Computed values

[r²SCAN] NaUO2(BO3) [Pbcm]: ΔE_hull = 0.0 meV per atom, cohesion energy = 6.27 eV atom⁻¹, mass per unit volume = 5.49 g cm⁻³, energy of formation including the spin-orbit interaction = -2.926 eV atom⁻¹; vs experimental value: density 5.5 g/cm³ (orthorhombic, X-ray)
[r²SCAN] K3Na4Si3(BF4)F18 [Imm2]: ΔE_hull = 0.0 meV per atom, cohesion energy = 4.75 eV atom⁻¹, mass per unit volume = 2.81 g cm⁻³
[r²SCAN] CaHfSiO5 [C2/c, No. 15]: ΔE_hull = 7 meV per atom, cohesion energy = 6.88 eV atom⁻¹, mass per unit volume = 5.35 g cm⁻³, energy of formation including the spin-orbit interaction = -3.465 eV atom⁻¹
[r²SCAN] AgSnF5 [C2/c, No. 15]: ΔE_hull = 2 meV per atom, cohesion energy = 3.77 eV atom⁻¹, mass per unit volume = 4.62 g cm⁻³, energy of formation including the spin-orbit interaction = -2.258 eV atom⁻¹
[r²SCAN] LiInSi2O6 clinopyroxene: ΔE_hull = 0.0 meV per atom, cohesion energy = 5.69 eV atom⁻¹, mass per unit volume = 4.03 g cm⁻³
[r2SCAN+rVV10] Rb2CuCl3 [Pnma, No. 62]: ΔE_hull = 5 meV per atom, cohesion energy = 3.36 eV atom⁻¹, mass per unit volume = 3.42 g cm⁻³
[r²SCAN] Ca2LaSbO6 [Pc, No. 7]: ΔE_hull = 0.0 meV per atom, cohesion energy = 5.69 eV atom⁻¹, mass per unit volume = 5.31 g cm⁻³, energy of formation including the spin-orbit interaction = -2.915 eV atom⁻¹
[r2SCAN+rVV10] Ba2ZnZrS5 [Cmc21, No. 36]: ΔE_hull = 24 meV per atom, cohesion energy = 5.00 eV atom⁻¹, mass per unit volume = 4.41 g cm⁻³
[r²SCAN] Cs3SnF7 [P4/mbm]: ΔE_hull = 4 meV per atom, cohesion energy = 4.03 eV atom⁻¹, mass per unit volume = 4.64 g cm⁻³, energy of formation including the spin-orbit interaction = -2.981 eV atom⁻¹
[r²SCAN] NiGaCr4S8 [F-43m]: ΔE_hull = 0.0 meV per atom, cohesion energy = 4.20 eV atom⁻¹, mass per unit volume = 4.07 g cm⁻³
[r²SCAN] α-Sr2V2O7 [P-1, No. 2]: ΔE_hull = 0.0 meV per atom, cohesion energy = 6.02 eV atom⁻¹, mass per unit volume = 4.04 g cm⁻³
[r²SCAN] RuTeSe [P213]: ΔE_hull = 16 meV per atom, cohesion energy = 4.14 eV atom⁻¹, mass per unit volume = 8.51 g cm⁻³, energy of formation including the spin-orbit interaction = -0.438 eV atom⁻¹